Calculated properties

Q: What does RPBE + defect scattering theory give for interstitial C next to a vacancy of Cu in Cu (Fm-3m)?
A: The residual resistivity in the dilute limit is 8.63 μΩ cm per at.%.

Task: estimate the PBEsol + defect scattering theory result for interstitial N next to a vacancy of V in Al3V (I4/mmm) (D022 structure) (remark: not checked against measurements; only the initial slope, as a whole at.% may add far less).
Answer: residual resistivity in the dilute limit (averaged over directions) 138 μΩ cm per at.%

Q: What does LAK + defect scattering theory give for interstitial C next to a vacancy of Ru in Ru2Si (Pnma) (vacancy on the 4c Ru site whose nearest neighbor is Si at 2.44 Å, in a hole beside the vacant site) (remark: not checked against measurements; only metastable, as the same atoms are lower as a pair)?
A: The residual resistivity in the dilute limit (averaged over directions) is 63.7 μΩ cm per at.%.

Task: estimate the RPBE + defect scattering theory result for an added Zr atom in cubic Zr₃Al intermetallic (Pm3̄m) (occupying an Al site after displacing its Al atom) (remark: not checked against measurements; a host atom left its site as it relaxed).
Answer: residual resistivity in the dilute limit 63.0 μΩ cm per at.%

Q: What does PBEsol + defect scattering theory give for N at a vacancy of Al near Al on Hf's site in HfAl (Cmcm) (remark: not checked against measurements; another form has nearly the same energy)?
A: The residual resistivity in the dilute limit (averaged over directions) is 57.5 μΩ cm per at.%.

Task: estimate the r2SCAN + defect scattering theory result for interstitial Nb next to a vacancy of Co in CoSi2 (Fm-3m) (in a hole beside the vacant site) (remark: not checked against measurements).
Answer: residual resistivity in the dilute limit 20.1 μΩ cm per at.%

Q: What does RPBE + defect scattering theory give for Cl on Si's site near Si on Hf's site in orthorhombic HfSi₂ (hafnium silicide) (Cmcm) (remark: not checked against measurements)?
A: The residual resistivity in the dilute limit (averaged over directions) is 44.3 μΩ cm per at.%.

Task: estimate the PBEsol + defect scattering theory result for the (Nᵢ + V_Al) complex in orthorhombic Al₂Ti intermetallic (Cmmm) (V_Al(4j), a shorter than b) (remark: not checked against measurements).
Answer: residual resistivity in the dilute limit (averaged over directions) 33.2 μΩ cm per at.%

Task: estimate the PBEsol + defect scattering theory result for interstitial O next to a vacancy of Al in AuAl (P21/m) (vacancy on the 2e Al site whose nearest neighbor is Au at 2.59 Å, cell with β = 92°) (remark: not checked against measurements; only metastable, as the same atoms are lower as a pair).
Answer: residual resistivity in the dilute limit (averaged over directions) 27.4 μΩ cm per at.%

Q: What does LAK + defect scattering theory give for the (Nᵢ + V_Al) complex in tetragonal CuAl₂ intermetallic (I4/mcm) (remark: not checked against measurements)?
A: The residual resistivity in the dilute limit (averaged over directions) is 16.6 μΩ cm per at.%.

Q: What does r2SCAN + defect scattering theory give for the (Cᵢ + V_Re) complex in orthorhombic Al₆Re intermetallic (Cmcm) (remark: not checked against measurements; only the initial slope, as a whole at.% may add far less; a host atom left its site as it relaxed; may depend on the cell's size)?
A: The residual resistivity in the dilute limit (averaged over directions) is 180 μΩ cm per at.%, the residual resistivity in the dilute limit (along a) is 286 μΩ cm per at.%, the residual resistivity in the dilute limit (along b) is 124 μΩ cm per at.% and the residual resistivity in the dilute limit (along c) is 130 μΩ cm per at.%.

Task: estimate the r2SCAN + defect scattering theory result for F at a vacancy of Ru near Ru on Al's site in tetragonal Ru₂Al₃ intermetallic (I4/mmm) (replacing one 2a Al atom) (remark: not checked against measurements).
Answer: residual resistivity in the dilute limit (averaged over directions) 81.8 μΩ cm per at.%, residual resistivity in the dilute limit (along a) 58.7 μΩ cm per at.% and residual resistivity in the dilute limit (along c) 128 μΩ cm per at.%